TiO2 in the rutile structure with Ti partially replaced by Y and Mo (2 and 1, respectively, in 8 formula units), lowest-energy config. found, stress = 0, s.g. Imm2, ideal-rutile axes a ≤ b by DFT-PBEsol (remark: not checked against measurements; undoped rutile TiO2 comes out much too soft; includes local shifts around the defects) => site-averaged Ti polar displacement δa 0.045 Å, avg. Ti polar shift ∥ b 0.045 Å, average c-axis polar displacement of titanium atoms 0.000 Å
rutile-phase TiO2 with 1 magnesium substituted for titanium and 1 interstitial magnesium for every 16 formula units, energetically most favorable arrangement found, stress-free monoclinic cell (Cm), referred to ideal rutile axes with a ≤ b by DFT-PBEsol (remark: not checked against measurements; the rutile cell can't hold a distortion that may lower it; undoped rutile TiO2 comes out much too soft; includes local shifts around the defects) => site-averaged Ti polar displacement δa 0.005 Å, avg. Ti polar shift ∥ b 0.020 Å, average c-axis polar displacement of titanium atoms 0.000 Å, formal-charge ionic polarization 3.3 μC/cm²
(110) superlattice composed of the perovskites SrTiO3 and BaTiO3, 2 and 2 cation planes in turn, stress-free, space group Pc, pseudocubic axes a ≤ b by DFT-PBEsol (remark: not checked against measurements; omits the quantum motion that keeps real SrTiO3 non-polar) => site-averaged Ti polar displacement δa 0.084 Å, avg. Ti polar shift ∥ b 0.084 Å, average c-axis polar displacement of titanium atoms 0.065 Å
Ca-substituted perovskite SrTiO3 (4 Ca on Sr sites per 8 formula units), (001)-oriented film, +2% biaxial epitaxial strain, one SQS supercell, Pm symmetry, apc ≤ bpc by DFT (LDA) (remark: not checked against measurements; the perovskite cell's tilts and polarity may come from its cation order; for one orientation of the dopants; omits the quantum motion that keeps real SrTiO3 non-polar; includes local shifts around the defects) => site-averaged Ti polar displacement δa 0.167 Å, avg. Ti polar shift ∥ b 0.089 Å, average c-axis polar displacement of titanium atoms 0.000 Å
anatase TiO2 supercell of 16 formula units with 1 Ti replaced by Sc and 1 H added interstitially, lowest-energy config. found, stress = 0, SG Pm, ideal anatase axes a ≤ b by DFT-PBEsol (remark: not checked against measurements; includes local shifts around the defects) => site-averaged Ti polar displacement δa 0.013 Å, avg. Ti polar shift ∥ b 0.000 Å, average c-axis polar displacement of titanium atoms 0.004 Å, formal-charge ionic polarization 1.2 μC/cm²
BaTiO3 with the perovskite structure, (001) epilayer, +1% equibiaxial strain, Amm2, pseudocubic axes chosen so that a ≤ b by DFT (LDA) (remark: not checked against measurements) => site-averaged Ti polar displacement δa 0.112 Å, avg. Ti polar shift ∥ b 0.112 Å, average c-axis polar displacement of titanium atoms 0.000 Å
rutile TiO2 with 2 Y_Ti and 1 V_O per 8-f.u. cell, most energetically favorable configuration examined, (110) film with -2% biaxial misfit strain, symmetry Cm, ideal rutile parent-cell axes a ≤ b by DFT-PBEsol (remark: not checked against measurements; for one orientation of the dopants; its symmetry isn't settled; undoped rutile TiO2 comes out much too soft; includes local shifts around the defects) => site-averaged Ti polar displacement δa 0.090 Å, avg. Ti polar shift ∥ b 0.087 Å, average c-axis polar displacement of titanium atoms 0.000 Å
perovskite SrTiO3, (110) film at -3% biaxial strain, space group Imm2, pseudocubic axes a ≤ b by DFT-PBEsol (remark: not checked against measurements; functionals disagree on whether it's polar; omits the quantum motion that keeps real SrTiO3 non-polar) => site-averaged Ti polar displacement δa 0.041 Å, avg. Ti polar shift ∥ b 0.041 Å, average c-axis polar displacement of titanium atoms 0.000 Å